First-principles data

Q: What does r2SCAN+U give for Sr3Ti2TcO9 in P-3m1?
A: The D_calc is 5.48 g/cc and the signed distance to the hull of all other phases (positive above) is 5 meV per atom.

Task: estimate the r2SCAN+rVV10 result for NaZnBi in F-43m.
Answer: D_calc 6.69 g/cc, signed distance to the hull of all other phases (positive above) 31 meV per atom, E_coh per atom 2.03 eV atom⁻¹ and DOS(EF) 0.01 per eV per atom

Q: What does r2SCAN+rVV10 give for AgTh4As3 in #221?
A: The D_calc is 9.55 g/cc, the signed distance to the hull of all other phases (positive above) is 92 meV per atom, the E_coh per atom is 5.86 eV atom⁻¹ and the DOS(EF) is 0.72 per eV per atom.

Q: What does r2SCAN+U give for CuFeHf2O6 in P-1?
A: The D_calc is 7.89 g/cc and the signed distance to the hull of all other phases (positive above) is 75 meV per atom.